| Compound | Symmetry | experimental value | Functional | Result |
|---|---|---|---|---|
| Mg2Ta2O5 | C2/m | - | r²SCAN | computed least direct gap 0.55 eV |
| R-niobia | C2/m, monoclinic | Nb2O5 (orthorhombic, Pbam): band gap = 3.5 eV | HSE | computed least direct gap 4.44 eV |
| BiO6OsTi | R3, rhombohedral | - | HSE | computed least direct gap 1.88 eV; density 7.78 g/cm³; energy above competing phases 127 meV/atom |
| FeInO3 | R32, rhombohedral | - | HSE | computed least direct gap 3.76 eV; computed band gap with spin-orbit coupling 3.72 eV |